{"formula": "germanium-doped GaP (F-43m) with a dopant concentration of 7.7×10²⁰ atoms/cm³ (3.12% of the phosphorus replaced)", "case": "neutral dopants on a regular lattice, r2SCAN cell of the dopant-free crystal, SOC off", "xc": "TASK on r2SCAN geometries", "remark": "not checked against measurements", "band velocity renormalization v/v_undoped at the Fermi surface (corrected for Brillouin-zone folding)": 0.99, "unfolded spectral weight at the Fermi level [%]": 73, "Ge band character at EF [%]": 12, "fraction of the band on the replaced host atom prior to doping, at the Fermi surface [%]": 2.3}
{"formula": "α-cristobalite SiO2(101) slab with a surface F density of 4.9 atoms/nm²", "case": "C atom (bonded to 2 H, N and C; C-N 1.46 Å, C-C 1.53 Å; one of 3 alike) of intact adsorbed Hf(NEtMe)4, surface concentration Γ = 0.61 nm⁻²", "xc": "HSE06 ΔSCF on r2SCAN+rVV10 geometries", "remark": "its lab check passed, but had no case like this", "EB(C 1s) (adsorbate-free surface E_vac = 0, calibrated to one experimental line) [eV]": 291.37}
{"formula": "amorphous InGaZnO_x (In/Ga/Zn molar ratio 2/1/3)", "case": "O atom (bonded to 1 In, 1 Ga and 2 Zn; 3.71 Å from the defect) at interstitial H (charge +1; as a hydroxyl; nearest metals Zn at 2.4 Å, Zn at 2.5 Å, In at 2.5 Å, Ga at 2.7 Å and In at 2.7 Å)", "xc": "r2SCAN meta-GGA", "remark": "such values missed their lab check; a learned potential made the glass; includes a lasting rearrangement of the glass; the sign means little, as η is near 1", "nuclear quadrupole coupling constant C_Q of ¹⁷O [MHz]": -3.25, "electric-field-gradient (EFG) asymmetry η": 0.92}
{"formula": "amorphous Si3N4 bearing 4.3 NH2 groups and 4.3 NH groups per square nanometer", "case": "N atom (in a molecule with no bond to the surface; bonded to H and 2 Si) of intact adsorbed SiMe3(NHSiMe3), surface concentration Γ = 0.86 nm⁻²", "xc": "HSE06 ΔSCF on r2SCAN+rVV10 geometries", "remark": "not checked against measurements; one small patch, and a learned potential made the glass; the surface is metastable, as it has a lower form", "N 1s XPS binding-energy shift relative to N bonded to H and 2 Si in SiMe3(NHSiMe3) vapour [eV]": -1.64}
{"formula": "MoSi2", "sg": "P6_222, hexagonal", "case": "C40-type structure, fully relaxed shear deformation in the (0001)[01-10] system", "xc": "RPBE", "remark": "the same calculation in r2SCAN missed its lab check; treated as a metal, though r2SCAN gives it a small gap", "theoretical strength in shear τth (first local maximum of the Cauchy stress) [GPa]": 23.5}
{"formula": "m-HfO2", "case": "Nb_Hf–N_O center, most stable geometry for each charge state", "xc": "HSE06 hybrid DFT", "remark": "the pair may not be bound; the supercell may bias an open shell's anisotropy; not checked against measurements", "E_f(strained) − E_f(unstrained) for q = -2 at EF = E_VBM, hydrostatic ΔV/V0 = -1.5% [meV]": 124, "E_f(strained) − E_f(unstrained) for q = -2 at EF = E_VBM, hydrostatic ΔV/V0 = +1.5% [meV]": -81, "formation energy at -2% (001) biaxial strain relative to the unstrained crystal, charge state -2, Fermi level at the valence band maximum [meV]": 282, "formation energy at +2% (001) biaxial strain relative to the unstrained crystal, charge state -2, Fermi level at the valence band maximum [meV]": -214, "formation energy change ΔE_form at the VBM for defect charge -2 (uniaxial stress ∥ [100], -1% strain) [meV]": 113, "formation energy change ΔE_form at the VBM for defect charge -2 (uniaxial stress ∥ [100], +1% strain) [meV]": -108}
{"formula": "amorphous indium-gallium oxide (2:1 In:Ga)", "case": "In atom (neighbours O at 2.06, 2.25, 2.27, 2.43 and 2.48 Å; H at 2.16 Å; nearest metal Ga at 2.99 Å; 1.9 Å from the defect) with the most spin in its sphere at an O vacancy with one H 2.7 Å away (charge 0; as H on metal; the missing O was bonded to 2 In and 2 Ga; the metals nearest to the vacant site are In at 1.9 Å, Ga at 2.1 Å, In at 2.2 Å, Ga at 2.5 Å and Ga at 3.6 Å)", "xc": "LAK on r2SCAN geometries", "remark": "not checked against measurements; a learned potential made the glass; the isotropic part lacks core polarization; this form is never the stable one in HSE06", "isotropic hyperfine parameter a for In-115 [MHz]": 2950, "smallest-magnitude eigenvalue of the In-115 hyperfine matrix [MHz]": 2879, "¹¹⁵In HFCC (intermediate-magnitude principal component) [MHz]": 2882, "strongest principal hyperfine coupling to the indium-115 nucleus [MHz]": 3090}
{"formula": "NTi", "sg": "Fm-3m, cubic", "case": "adsorbed O* on the (100) facet, O at the terrace centre of unreconstructed vicinal (501) (terraces 10.5 Å, step line [010]), one O every 8.4 Å of step, coordination 1 N + 2 Ti, all of the terrace", "xc": "DFT (PBEsol)", "remark": "not checked against measurements; on a coarse k-mesh; may be a saddle", "relative energy (lowest-energy mid-terrace site set to zero) [eV]": 1.81}
{"formula": "initially bare Mo(110), then modified (added H: 14.3 per nm²)", "case": "recoil ejection of MoH from the surface, kick along the outward normal to the group MoH as a whole with ligands that it shared with its neighbours, which has 10 Mo-Mo, 2 Mo-H and 2 H-Mo bonds to the surface and whose Mo lies 1.08 Å below the highest atom, 0.84 nm² cell at 0 K", "xc": "r2SCAN molecular dynamics", "remark": "not checked against measurements", "outward E_kin of Mo after escape (estimate for 8.426 eV recoil) [eV]": 0.10, "outward E_kin of Mo after escape (estimate for 12.2 eV recoil) [eV]": 3.98}
{"formula": "cyclo[CH2CHCHCHCHCH] adsorbed on Ru(10-15) precovered with 11.8 O per nm²", "case": "1.35 nm² cell", "xc": "rev-vdW-DF2", "remark": "an adsorbed state may be short-lived; the search may have missed a lower arrangement of the layer", "nearest surface Ru distance from adsorbate C [Å]": 2.51, "r_max(C–C), adsorbate-internal bonds [Å]": 1.50}
{"formula": "AlSc", "sg": "Pm-3m, cubic", "case": "Ti diffusing by the vacancy mechanism, occupying the Sc lattice site, associated with a missing Sc atom", "xc": "r2SCAN meta-GGA", "remark": "this method missed its lab check; the whole cell distorts, so it may depend on the cell's size", "Ea for diffusion at constant cv [eV]": 1.62}
{"formula": "CoSi2", "sg": "Fm-3m, cubic", "case": "antisite mixing between the sublattices, Bragg–Williams order parameter 0.89, with 1 for perfect order and 0 for complete disorder, initialized ferromagnetically", "xc": "LDA on PBEsol geometries", "DOS at EF [states/(eV atom)]": 0.35, "energy per atom relative to the perfect crystal [eV per atom]": 0.080}
{"formula": "Mg-doped 4H-SiC (P6₃mc, 3.0×10²¹ cm⁻³, 6.25% of C sites substituted)", "case": "periodic array of neutral dopants, site beside 4 Si (quasi-cubic), at the undoped r2SCAN lattice, second-lowest competing form, site symmetry 3m", "xc": "r2SCAN meta-GGA", "remark": "not checked against measurements", "ΔE vs. the preferred site-symmetry-1 configuration [eV]": 0.86, "average first-shell distance around magnesium [Å]": 2.342, "shortest Mg nearest-neighbor distance [Å]": 2.250, "maximum nearest-neighbour distance of Mg [Å]": 2.373, "magnitude of the Mg off-centring from the lattice site [Å]": 0.81}
{"formula": "GaAs(110) (bare)", "case": "band of the Ga-N stretch of N bonded to two C and Ga (mixed with the skeletal bend at N bonded to two C and Ga; the higher in wavenumber of 2 such; one mode per cell) at the reacting site after the step SiMe3(NMe2) → SiMe3* + NMe2*, A_cell = 1.4 nm²", "xc": "r2SCAN+rVV10", "remark": "the product may have lower forms", "harmonic wavenumber [1/cm]": 540, "harmonic frequency with H replaced by D [1/cm]": 483}
{"formula": "Si(111) surface with each topmost Si atom bonded to one H atom", "case": "etch step (*Si)3SiI + HI(g) → (*Si)2SiI2 + *SiH (HI breaking the Si-Si back bond), 1.15 nm² slab model", "xc": "HSE06-D3(BJ)//r2SCAN+rVV10", "remark": "r2SCAN+rVV10 missed its lab check on barriers", "barrier height ΔE‡ above the adsorbed pre-reaction complex [eV]": 2.17, "ΔE‡ measured from the separated reactants [eV]": 1.87, "Ea,rev [eV]": 1.28, "overall activation barrier ΔE‡ (largest uphill difference between any state and a subsequent one) [eV]": 2.17}
{"formula": "a-InGaZnO4 (cooling rate 270 K/ps)", "case": "O atom (bonded to 1 In, 2 Ga and 1 Zn; 2.62 Å from the defect) at an O vacancy holding one H (charge -1; as H on metal; the missing O was bonded to 1 In, 1 Ga and 2 Zn; nearest metals Ga at 1.7 Å, Zn at 1.9 Å, In at 2.1 Å, Zn at 2.2 Å and Zn at 3.4 Å)", "xc": "r2SCAN meta-GGA", "remark": "not checked against measurements; a learned potential made the glass; metals trap two of the electrons, and in HSE06 such forms are almost never as stable as charge +1; without the cell's charged background, about 0.2 eV higher per unit of positive charge; with the core hole its sign may differ", "O 1s binding energy shift without final-state effects, relative to the O average in the defect-free film [eV]": 0.12, "initial-state O 1s core-level shift (CLS) from the same atom's binding energy in the pristine structure [eV]": -0.21}